{"formula": "rubidium lead telluride (Rb₂PbTe₂)", "sg": "Ibam", "case": "under biaxial strain of +0.75% in the (001) plane", "xc": "HSE", "longest Te bond length in the first coordination shell [Å]": 3.153, "out-of-plane strain normal to (001) [%]": -0.562}
{"formula": "Ti₄MoWSe₂Te₁₀", "sg": "Cm", "case": "uniaxial [010] strain of -2%", "xc": "r2SCAN+rVV10", "longest Te bond length in the first coordination shell [Å]": 2.795, "strain averaged over the two transverse directions [%]": 0.610}
{"formula": "rhodium tin telluride (RhSnTe)", "sg": "P2₁/c", "case": "under biaxial strain of -1.5% in the (010) plane", "xc": "HSE", "longest Te bond length in the first coordination shell [Å]": 2.897, "out-of-plane strain normal to (010) [%]": 0.901}
{"formula": "palladium telluride (PdTe₅)", "sg": "C2/m", "case": "under biaxial strain of -2% in the (001) plane", "xc": "r²SCAN", "longest Te bond length in the first coordination shell [Å]": 3.632, "out-of-plane strain normal to (001) [%]": 1.716}
{"formula": "SbIn₃S₄Te₂", "sg": "Cm", "case": "uniaxial [001] strain of +0.8%", "xc": "HSE", "longest Te bond length in the first coordination shell [Å]": 3.022}
{"formula": "chromium bismuth telluride (CrBi₄Te₇)", "sg": "C2/m", "case": "under biaxial strain of +0.8% in the (010) plane", "xc": "GGA-PBEsol", "longest Te bond length in the first coordination shell [Å]": 3.345, "out-of-plane strain normal to (010) [%]": -0.639}
{"formula": "SnGeSTe", "sg": "Pm", "case": "uniaxial [010] strain of -1.5%", "xc": "r2SCAN+rVV10", "longest Te bond length in the first coordination shell [Å]": 2.906, "strain averaged over the two transverse directions [%]": 0.621}
{"formula": "silver thallium manganese telluride (AgTlMnTe₂)", "sg": "F222", "case": "under an applied pressure of 1 GPa", "xc": "HSE", "longest Te bond length in the first coordination shell [Å]": 2.816, "dilatation ΔV/V [%]": -3.448}
{"formula": "vanadium molybdenum telluride (V₂MoTe₆)", "sg": "C2/m", "case": "uniaxial [100] strain of +1.5%", "xc": "r2SCAN+D3(BJ)", "longest Te bond length in the first coordination shell [Å]": 2.825}
{"formula": "ZrTeSe₄", "sg": "C2/m", "case": "under biaxial strain of -1.5% in the (100) plane", "xc": "HSE06+D3", "longest Te bond length in the first coordination shell [Å]": 2.754, "out-of-plane strain normal to (100) [%]": 0.867}
{"formula": "Sn₂Cd₂Se₃Te", "sg": "C2/m", "case": "under an applied pressure of 0.5 GPa", "xc": "r²SCAN", "longest Te bond length in the first coordination shell [Å]": 3.091, "dilatation ΔV/V [%]": -0.888}
{"formula": "Cd₂Hg₃Se₂TeS₂", "sg": "Pm", "case": "under an applied pressure of 4.5 GPa", "xc": "r²SCAN", "longest Te bond length in the first coordination shell [Å]": 2.923, "dilatation ΔV/V [%]": -9.156}